First-principles data

DFT-r2SCAN run on (101) intermetallic YCu₄Al₂ surface (I4/mmm, No. 139), 11.9 Å thin film finished: density of states N(E) averaged over approximately EF ± 0.2 eV = 0.317 states/eV per atom
rev-vdW-DF2 run on (001) intermetallic Ca₃RhCu surface (Pmmn, No. 59), 12.9 Å thin film finished: density of states N(E) averaged over approximately EF ± 0.2 eV = 0.418 states/eV per atom
DFT-r2SCAN run on (010) intermetallic MgGa surface (Cmcm, No. 63), 9.8 Å thin film (remark: doubtful) finished: density of states N(E) averaged over approximately EF ± 0.2 eV = 0.366 states/eV per atom
r2SCAN+rVV10 run on Rb2CrCl4 (I4/mmm) finished: density of states N(E) averaged over approximately EF ± 0.2 eV = 0.117 states/eV per atom, spin polarization near the Fermi level = 100 %, highest spin moment of any atom = 3.791 μB [measured: ordered moment = 3.8 μB (K2NiF4 type, for Cr, 4.3 K, neutron scattering)]
DFT-HSE06 run on (110) intermetallic Sr₂AgZn surface (P4/mmm, No. 123), 10.9 Å thin film finished: density of states N(E) averaged over approximately EF ± 0.2 eV = 0.703 states/eV per atom
DFT-PBEsol run on La2Rh2Bi (P4/mbm), (100) surface, 3.8 Å film (remark: doubtful) finished: density of states N(E) averaged over approximately EF ± 0.2 eV = 0.543 states/eV per atom
DFT (LDA) run on (001) intermetallic WCr surface (Imma, No. 74), 4.3 Å thin film finished: density of states N(E) averaged over approximately EF ± 0.2 eV = 1.194 states/eV per atom
DFT-HSE06 run on (001) intermetallic Ta₈Nb₃ surface (C2/m, No. 12), 10.9 Å thin film finished: density of states N(E) averaged over approximately EF ± 0.2 eV = 0.962 states/eV per atom
DFT-HSE06 run on (101̄1) intermetallic Ir₄Rh surface (R3̄m, No. 166), 9.3 Å thin film finished: density of states N(E) averaged over approximately EF ± 0.2 eV = 0.878 states/eV per atom
DFT-PBEsol run on (110) intermetallic Ru₄IrNiAl₄ surface (P4mm, No. 99), 6.2 Å thin film finished: density of states N(E) averaged over approximately EF ± 0.2 eV = 1.151 states/eV per atom
DFT-PBEsol run on (110) intermetallic V₄Fe₅Al surface (P4/mmm, No. 123), 6.0 Å thin film finished: density of states N(E) averaged over approximately EF ± 0.2 eV = 0.909 states/eV per atom, spin polarization near the Fermi level = -11.58 %, highest spin moment of any atom = 0.364 μB
r2SCAN+rVV10 run on (101̄0) intermetallic Ca₂Cu₃ surface (P3̄m1, No. 164), 10.6 Å thin film (remark: doubtful) finished: density of states N(E) averaged over approximately EF ± 0.2 eV = 0.600 states/eV per atom